Calculated properties

Q: What does HSE give for F$_{3}$In$_{2}$(010) (space group C2/m, no. 12) (8.6 Å film)?
A: The ionization potential is 5.38 eV.

Q: What does r2SCAN+rVV10 give for a neutral Mn-on-Te antisite in MnTe2S6 (space group C2/m) (27-atom cell)?
A: The net spin magnetic moment per cell is 12 μ_B and the largest local magnetic moment (spin contribution) is 3.212 μ_B.